Simulation summary

Compound; Symmetry; System; Functional; Remark; Result
amorphous SiCN:H with a hydrogen content of 39 at.% (simulation cell Si₃₆N₂₂C₂₈H₅₄); -; reaction Si-CH3 + HBr → Si-Br + CH4 of one molecule with one Si-CH3 bond, at one 1.86 Å bond picked as typical, with the attacked Si bonded to 2 N and 2 C, and the leaving C to 3 H and 1 Si at angles of 110°, 110° and 113° to the bond, at the transition state; r²SCAN+rVV10; "the glass is a bond-switching model; the highest of 2 saddles"; "ν_imag (rest of the glass frozen) 439 1/cm; Si(attacked)–C(leaving) distance 2.11 angstrom; distance from the molecule-derived Br to the attacked Si site 3.90 angstrom; interatomic distance between the reacting molecule's Br and the migrating H 1.95 angstrom; distance between the leaving-group carbon and the transferring hydrogen 1.25 angstrom"
amorphous In-Ga-Zn-O (In:Ga:Zn = 10:1:1); -; "In atom (bonded to 5 O and 1 H; to 6 O without the defect; 2.08 Å from the defect) at an O vacancy holding one H (charge +1; as H on metal; the missing O was bonded to 4 In; nearest metals In at 2.0 Å, In at 2.3 Å, In at 2.6 Å, In at 2.7 Å and Ga at 3.4 Å)"; LAK on r²SCAN geometries; "such values missed their lab check, which had only other elements; a learned potential made the glass"; quadrupole coupling constant C_Q of ¹¹⁵In -90 MHz
methylated a-SiO₂ slab modeling SiOCH, bearing 2.8 Si-CH₃ groups and 1.4 OH groups per nm²; -; bis(cyclopentadienyl)cobalt adsorbed, 1.45 nm² cell; r²SCAN+rVV10; "not checked against measurements; one patch of a glass that a learned potential made; the slab may have a lower form"; E_ads of the molecule (negative = bound) -0.69 eV
reaction IrCp(CO)2* + O* → Ir(cyclo[CCHCHCHCH])(CO)2* + OH* on Ir(211); -; -; harmonic transition-state theory on r²SCAN+rVV10//rev-vdW-DF2; "the same calculation in rev-vdW-DF2 missed its lab check on barriers; a pose with a barely broken bond is lower"; "common logarithm of the rate constant of the forward reaction in s⁻¹ per site, at 200 °C and unit coverages -9.0; common logarithm of the rate constant of the forward reaction in s⁻¹ per site, at 300 °C and unit coverages -5.2; common logarithm of the rate constant of the forward reaction in s⁻¹ per site, at 400 °C and unit coverages -2.4"
SiO₂ layer on Si₀.₇₅Ge₀.₂₅(001) strained to match silicon in-plane; -; Si dangling bond (backed by two Si and one Ge, a model of the Pb1 centre) near the interface, 1.0 Å into the Si0.75Ge0.25 from interface 1, total charge 0, reaction: Si• + H2O → Si-OH + H; HISS; "one path at one site in one model; the released atom ends up bonded, not free; not checked against measurements"; "IS energy referenced to the separated reactants, neutral dangling bond and gas-phase H₂O -0.15 eV; energy at the top of the minimum-energy path relative to the unreacted neutral dangling bond and isolated H₂O 1.95 eV; final-state energy, EFS, with the bare neutral dangling bond and H₂O in the gas phase as the energy zero -0.16 eV"
clean W(110); -; "reaction WCl5 → WCl4* + Cl* at a full inhibitor layer of bis(dimethylamino)dimethylsilane (bound by SiMe2(NMe2)2 → SiC4H12N* + C2H6N*; 1.3 per nm²), less one molecule per cell,, 1.48 nm² cell"; optB88-vdW//r²SCAN+rVV10; "not checked against measurements; other bonds change too"; final-state energy with products adsorbed, relative to reactants at infinite separation -6.82 eV
niobium tin carbide MAX phase; -; (11-20) top surface, current in that plane and perpendicular to [1-100], single crystal with fully diffuse surfaces; r²SCAN + a Boltzmann size-effect model; "not checked against measurements; its bulk resistivity comes from a calculation that missed its lab check"; "ρ(295 K) of a square wire, w = h = 5 nm 70.7 uOhm cm; ρ(295 K) of a square wire, w = h = 10 nm 49.9 uOhm cm; ρ(295 K) of a square wire, w = h = 20 nm 39.7 uOhm cm"
amorphous HfO2 with 6.7 OH per nm²; -; "reaction CH3O3S* + H* → MeSO3H at a full inhibitor layer of methanesulfonic acid (bound by MeSO3H + OH* → CH3SO3* + H2O; 4.2 per nm²), 1.19 nm² cell"; optB88-vdW//r²SCAN+rVV10; "r2SCAN+rVV10 missed its lab check on layers' densities and losses; one patch of a glass that a learned potential made"; ΔEr (gaseous product desorbed) 2.21 eV
InGaZnO4; P2/m; Si on Ga's site next to a vacancy of Ga, Ga and Zn ordered in rows, charge -2, atom: O with 1 Ga at 1.80 Å and 2 Zn at 1.89 to 2.00 Å, 2.2 Å from the defect; PBEsol ΔSCF on r²SCAN geometries; such values missed their lab check; "O 1s core-level shift relative to the same site in the perfect crystal -1.76 eV; O 1s core-level binding energy shift relative to the average over O sites in the perfect crystal -1.49 eV"
beta-gallium(III) oxide; C2/m; vacancy–N complex (V_{Ga}–N_{O}), charge +4, at a 4-fold site of Ga and a 4-fold site of O, C1 but nearly Cs symmetry, local vibrational mode: the highest of 3, mainly a stretch of O-N; HSE06 at r²SCAN's lattice; its lab check passed, but had no case like this; ω_harm 1496 1/cm
dissociative ionization of gaseous GeHF₃ into GeF₃ + H⁺ + 2 e⁻ by electron impact; -; -; CCSD(T)//ωB97X-D3(BJ); not checked against measurements; 0 K thermochemical threshold energy 17.33 eV
NH₃ on the Ru(0001) surface covered by one monolayer of H occupying fcc threefold hollows; -; coverage 0.99 per nm², intact; r²SCAN+rVV10; -; "shortest N-Ru bond length between adsorbate and surface 2.35 angstrom; largest change in d(N–H) from the free to the adsorbed molecule 0.002 angstrom"
aqueous conversion of [Ni(C2H6O2)(H2O)4]²⁺ (octahedral, triplet, ligand bound by 2 alcohol OH, protonated at coordinated alcohol O ×2) to [Ni(C2H6O2)(H2O)5]²⁺ (octahedral, triplet, ligand bound by 1 alcohol OH, protonated at alcohol O and coordinated alcohol O); -; "balanced by liquid water; ligand, in any protonation state: ethylene glycol"; ωB97M-V/SMD//B3LYP-D4 with no outer waters; not checked against measurements; standard Gibbs energy change at 25 °C 10.3 kJ/mol
added In atom in a-SiOCN (11% H); -; charge 0, mean over cells' lowest sites; HSE06 on r²SCAN geometries; "not checked against measurements; the glass is a bond-switching model"; E_sol (ref. free In atom) -0.58 eV
Si2N2O; Cmc21; C on N's site next to a vacancy of O, charge +2, spin 1/2, about C1 symmetry, nucleus: Si with 1 O at 1.62 Å, 2 N at 1.72 Å and 1 C at 1.81 Å, 1.81 Å from the atom with the most spin; r²SCAN on HSE06 geometries; -; Voronoi spin population of the atom 0.010 electrons
HCOOH(ads) → CHOH(ads) + O(ads) on Mo(110) at a PhEt precoverage of 1.7 nm⁻²; -; 1.75 nm² cell, PhEt: ethylbenzene; r²SCAN+rVV10//rev-vdW-DF2; "the same calculation in rev-vdW-DF2 missed its lab check on clean surfaces' barriers; the search may have missed a lower arrangement of the layer; the clean surface's cell may differ in width"; transition-state destabilisation relative to the clean surface, both energies referenced to the gas (positive = less stable) 0.14 eV
rock salt Al0.67Sc0.33N with Zn on 6.25% of the cation sites and compensating vacancies on 2.08% of the N sites; -; stress-free, one quasi-random Al29Sc16Zn3N47 cell; DFT-r2SCAN; not checked against measurements; a-axis lattice parameter 4.238 angstrom
cassiterite (stannic oxide); -; substitutional Hf on the Sn site (Hf_{Sn}), neutral, 1e20 defects/cm³, averaged over directions; PBEsol (partly with r²SCAN force constants) + T-matrix and Boltzmann transport; the same calculation in r2SCAN missed its lab check; "phonon thermal conductivity at 200 K 48.6 W m-1 K-1; phonon thermal conductivity at 400 K 23.4 W m-1 K-1; phonon thermal conductivity at 600 K 15.3 W m-1 K-1"
NH₂ adlayer on the Al/Rh-terminated RhAl(110) surface; -; 1.01 nm² cell; rev-vdW-DF2; -; "work function of the adsorbate-covered surface at 1.0 per nm² 4.63 eV; Bader net charge per adsorbed species (mean) at 1.0/nm² -0.63 e; work function of the adsorbate-covered surface at 4.0 per nm² 3.85 eV; Bader net charge per adsorbed species (mean) at 4.0/nm² -0.66 e; work function of the adsorbate-covered surface at 5.9 per nm² 3.31 eV; Bader net charge per adsorbed species (mean) at 5.9/nm² -0.66 e"
the aqueous cleavage of the Si-N bond of Si(NHSiH3)2(OH)-NHSiH3 (a cluster model of silicon nitride) by two HF; -; 3 further explicit waters, etchant at 1 mol/L, its parts already together, an alternative to the lowest path found, associative path; ωB97M-V/SMD//B3LYP-D4; "this method missed its lab check; the vibrations don't confirm a saddle; ωB97M-V's Si-N barriers are far below those from measured etch rates"; activation free energy at 25 °C (largest rise from the reactants or any earlier minimum) 45.0 kJ/mol
aluminum nitride; -; N vacancy (V_{N}), charge 0, spin 1/2, about Cs symmetry, nucleus: Al with 4 N at 1.88 to 1.89 Å, 3.05 Å from the atom with the most spin; DD-PBE0 on HSE06 geometries; the isotropic part lacks core polarization; "²⁷Al Fermi contact coupling A_iso 20.4 MHz; ²⁷Al anisotropic hyperfine constant b (A∥ = a + 2b) 1.68 MHz"
a free-standing (-111) film of 6 cation layers cut from monoclinic (P21/c) HfO2; -; bare, doped with 1 La for Hf and 1 F for O per 44 Å² cell, dopants in the outermost cation layer; PBEsol on r²SCAN+rVV10 geometries; not checked against measurements; "solution energy (taking up hexagonal La2O3 and HF and giving off monoclinic HfO2 and H2O) -2.259 eV per La; vacuum-level offset of the doped film minus that of the undoped film (dopant-side face relative to the opposite face) -0.95 eV"
amorphous Al₂O₃ with a surface fluorine density of 7.2 nm⁻²; -; "surface Al atom (bonded to 4 O and F, and to O of the adsorbate; 1.7 Å below the adsorbate-free surface's top heavy atom) beside intact adsorbed HCOOH, coverage 0.90 per nm²"; r²SCAN ΔSCF on r²SCAN+rVV10 geometries; "its lab check passed, but had no case like this; one small patch, and a learned potential made the glass; the surface is metastable, as it has a lower form"; "binding energy offset of the aluminum 2p3/2 photoemission peak from the substrate's own peak 0.77 eV; initial-state contribution to the Al 2p3/2 core-level shift relative to the substrate peak 0.59 eV; Al 2p3/2 final-state shift vs. the substrate line 0.18 eV"
anatase titania; I4₁/amd; Mo at an interstitial site (Moᵢ); DFT-HSE06; "a lower state may be missing; less sure for a partly filled d or f shell; an unsure finite-size correction; the host's gap is unsure; this method missed its lab check"; "(+6/+5) transition level above the valence band 1.85 eV; (+6/+5) transition level below the conduction band 1.84 eV"
the gas-phase dissociative electron attachment e⁻ + VO2Br → VO2⁻ + Br; -; -; CCSD(T)//ωB97X-D3(BJ); "not checked against measurements; some of this molecule's thresholds have a large triples correction"; 0 K thermochemical threshold energy 1.97 eV
aqueous [Cu(OH)(H2O)]; -; linear, singlet; ωB97M-V/SMD//B3LYP-D4 with no outer waters; -; "HOMO eigenvalue -8.976 eV; ε_LUMO (orbital may be diffuse) 0.593 eV; implicit solvation energy -108.3 kJ/mol; μ 9.76 D"
gas-phase formation of TiHBr₃ and Al(CH₃)₂Br from TiBr₄ and AlH(CH₃)₂ via ligand exchange; -; -; ωB97X-D3(BJ); -; "Ti–Br bond distance (reacting bond, first reactant) 2.30 angstrom; Mayer bond order (MBO) of the reactive Ti–Br bond in the first reactant 1.24; q_Hirshfeld(Ti) in the first reactant 0.30 e; bond distance d(Al–H) (reactant 2, reacting bond) 1.59 angstrom; Mayer's bond order for the reacting aluminum-hydrogen bond in the second-listed reactant 0.94; Hirshfeld (stockholder) charge of aluminum in the second reactant 0.55 e"
gaseous VO2Cl; -; name: chlorodioxovanadium; CCSD(T)//ωB97X-D3(BJ); "not checked against measurements; spin-contaminated"; "IE_v 11.86 eV; adiabatic ionization energy (AIE) 11.31 eV"
gas-phase fragmentation of precursor ion Co(CO)₂(NO)(OH₂)⁺ to product ion Co(CO)₂(OH₂)⁺ and neutral NO; -; -; ωB97M-V//ωB97X-D3(BJ); "not checked against measurements; spin-contaminated"; ΔE of dissociation at 0 K 0.81 eV
the reaction Hf(NH)Cl3* → Hf(HCl)NCl2* on Hf/N-terminated HfN(100); -; -; r²SCAN+rVV10//rev-vdW-DF2; "the same calculation in rev-vdW-DF2 missed its lab check; the program warned about an electronic state; probably too high; no saddle, and the path may rise further"; Ea along the proposed path (from the adsorbed reactant) 3.38 eV
a Si dangling bond (backed by two N and one O) near the interface of Si2N2O on Si(001); -; 3.5 Å into the amorphous Si2N2O from interface 1, total charge 0, reaction: Si• + HCl → Si-Cl + H; DFT-HSE06; "one path at one site in one model; an end point may not be fully relaxed; the path dips below its start; not checked against measurements"; IS energy referenced to the separated reactants, neutral dangling bond and gas-phase HCl 1.26 eV
Si dangling bond (backed by two Si and one O) with added H near the interface of HfO2/SiO2 on Si(001); -; 0.5 Å into the Si from interface 4, the lower (001) face of Si against SiO2; DFT-HSE06; "one site in one model; a lower structure may be missing; this method missed its lab check"; "E_bind of H (isolated-atom reference, positive = stable against loss of the atom), same charge 0 with and without the atom 3.64 eV; binding energy relative to an isolated H atom with the Fermi level at the Si valence band maximum (positive = bound) 3.39 eV; binding energy relative to an isolated H atom with the Fermi level at Si midgap (positive = bound) 3.64 eV; hydrogen binding energy referenced to the free atom for a Fermi level at the silicon conduction band edge (positive when bound) 3.60 eV"